Computed values

We ran r2SCAN+rVV10 on CrB-type ThCo and found that its formation energy per atom is -0.17 eV per atom.
When LuOs2As2 [I4/mmm] is calculated with r2SCAN+rVV10, the formation energy per atom is -0.35 eV per atom.
When PbBiVO5 [C2/m] is calculated with r2SCAN+rVV10, the formation energy per atom is -1.96 eV per atom.
We ran r2SCAN on K2Pb2O3 [I213] and found that its D_calc is 5.95 g/cm³, its formation energy ΔEcp relative to the most competing phases is -55 meV atom⁻¹ and its E_coh per atom is 3.69 eV per atom. Experimentally, it has a density of 5.98 g/cm³ (cubic).